First-principles data

A pair made of Si-site Ti and a Si-on-C antisite defect in 4H-SiC (4H polytype, charge -1, spin 1/2, on the quasi-cubic site of C and the quasi-cubic site of Si, about Cs symmetry, nucleus: Si with 4 C at 1.83 to 1.90 Å, 3.23 Å from the atom with the most spin, mean of 2 alike) was studied in hybrid DFT (HSE06) (remark: the isotropic part lacks core polarization), where its ²⁹Si isotropic hf coupling (Axx + Ayy + Azz)/3 equals -21.0 MHz and its ²⁹Si anisotropic hyperfine parameter b (with A∥ = a + 2b) equals -1.14 MHz.
Within DD-PBE0 on HSE06 geometries, Ti at an interstitial site in Si (charge 0, spin 1, about C3v symmetry, nucleus: Si with 4 Si at 2.35 to 2.42 Å and 1 Ti at 2.75 Å, 2.75 Å from the atom with the most spin, mean of 3 alike) (remark: the ground state is unsure; the isotropic part lacks core polarization) is found to have a ²⁹Si isotropic hf coupling (Axx + Ayy + Azz)/3 of -0.27 MHz and a ²⁹Si anisotropic hyperfine parameter b (with A∥ = a + 2b) of -4.95 MHz.